DFT results

At the r²SCAN level, orthorhombic NbGa [Cmcm] shows a crystallographic density Dx of 8.196 g/cm3, a mean nearest-neighbor separation of 2.540 angstrom, a lattice parameter a of 3.541 angstrom, a b-axis lattice constant of 9.929 angstrom, a c-axis length of 3.748 angstrom and a mean bond length between the Ga site and its 2 nearest neighbours of 2.443 angstrom.

At the LDA level, ScNb2B6 [P6/mmm] shows a formation energy of -0.94 eV atom⁻¹.

At the PET-OMat-S+D3(BJ) (machine-learned potential) level, cubic Rb2TlRhF6 [Fm-3m] shows a volume of 19.1 Å³/atom.

At the DD-r2SCANH level, triclinic MgBeSn2P2As2 [P1] (+3% equibiaxial strain in (001)) shows a theoretical lowest direct bandgap of 1.422 eV.

According to HSE06, trigonal BaTiP2O8 [P-3m1] has a theoretical lowest direct bandgap of 4.163 eV.

According to SCAN, tetragonal SrMgSb [I4/mmm] (in the CaMgSb lattice) has a density of states N(E) averaged over approximately EF ± 0.2 eV of 0.228 states/eV per atom.

At the RPA@r2SCAN level, tetragonal Li6S2Se [I4/mmm] shows a formation energy of -1.54 eV atom⁻¹.

At the MACE-MPA-0+D3(BJ) (machine-learned potential) level, hexagonal Ca3BAsO3 [P6_3/mmc] shows a shear modulus (VRH average) of 46.88 GPa, a Young's modulus (Voigt–Reuss–Hill average) of 115.1 GPa, a c11 of 159.4 GPa, a c12 of 41.97 GPa, a c13 of 26.32 GPa and a c33 of 131.3 GPa.

At the HSE06 level, Hf3ZrSe8 [C2/m] shows a theoretical lowest direct bandgap of 0.649 eV.

At the r²SCAN level, cubic CsRbKSb [F-43m] shows a formation energy of -0.55 eV atom⁻¹.

According to PBEsol, hexagonal CrNi2 [P6_3/mmc] (remark: doubtful) has a magnetic moment per atom of 0.07 μ_B/atom.

At the r2SCAN+rVV10 level, cubic FeRu3Si4 [Im-3m] shows a theoretical band gap Eg of 0.00 eV.

At the r²SCAN level, Mg3Y2La [P4/mmm] shows a density of states N(E) averaged over approximately EF ± 0.2 eV of 1.192 states/eV per atom, a shear modulus (VRH average) of 18.98 GPa, a Young's modulus (Voigt–Reuss–Hill average) of 48.93 GPa, a c11 of 47.86 GPa, a c12 of 33.82 GPa and a c13 of 34.41 GPa.

At the HSE06 level, orthorhombic Sr2Au [Cmce] shows a formation energy of -0.47 eV atom⁻¹.

At the r²SCAN level, tetragonal W2Al [I4/mcm] (in the Nb2Al lattice) shows a ρ0λ along c of 10.12 10⁻¹⁶ Ω m².

According to PBEsol, rhombohedral Ga4Al3N3Sb4 [R3m] has a c44 of 13.12 GPa, a polycrystalline Poisson's ratio ν (Hill average) of 0.397, a polycrystalline longitudinal sound velocity of 3.760 km s⁻¹, a speed of sound (shear waves, polycrystal) of 1.551 km s⁻¹ and a ΘD (elastic) of 192.7 K.

At the MS2 level, orthorhombic CsRbCaClI3 [Imm2] (remark: doubtful: it includes the strain energy of another functional's geometry) shows a ΔE_mix vs. Immm Cs2CaClI3 and Immm Rb2CaClI3 of 0.495 meV per atom.

According to r²SCAN, GeSi2 [Imma] has a distance from Ge to its farthest first-shell neighbor of 2.433 angstrom.

According to mBEEF, HfZr2S6 [C2/m] (remark: doubtful: it includes the strain energy of another functional's geometry) has a formation energy of -1.72 eV atom⁻¹.

At the AM05 level, orthorhombic W2Cr3Si [Amm2] shows a density of states N(E) averaged over approximately EF ± 0.2 eV of 0.684 states/eV per atom.

At the mBEEF level, cesium sodium iron chloride double perovskite [Fm-3m] (strained +0.75% in shear between [001] and [110]) shows a magnetic moment per atom of 0.50 μ_B/atom.

At the PBEsol level, cubic CuAlGe [F-43m] shows a density of states N(E) averaged over approximately EF ± 0.2 eV of 0.210 states/eV per atom, a mean Fermi speed of 7.543 10⁵ m/s, a shear modulus (VRH average) of 11.40 GPa, a Young's modulus (Voigt–Reuss–Hill average) of 32.83 GPa, a c11 of 100.5 GPa and a c12 of 87.78 GPa.

At the PBEsol level, ScPt2Cd [I-4m2] shows a wavenumber of the lowest-lying optical phonon at the Brillouin zone centre (negative if imaginary) of 89.10 cm-1, an e-ph resistivity at 300 K (I ∥ ab) of 8.855 micro-ohm cm, a c-axis resistivity due to electron-phonon scattering at 300 K of 10.67 micro-ohm cm, an electron-phonon mass enhancement parameter λ of 0.168 and a conduction-electron mean free path at 300 K of 19.02 nm.

According to HSE06, tetragonal K2CaCdSb2 [P-4m2] (uniaxial strain ∥ [100]: +2.4%) has a c-axis length of 8.347 angstrom, a crystallographic density Dx of 3.694 g/cm3, a mean nearest-neighbor separation of 3.249 angstrom, a minimum first-shell distance around K of 3.623 angstrom, a distance from K to its farthest first-shell neighbor of 3.921 angstrom and a mean transverse strain ε_trans of -0.491 %.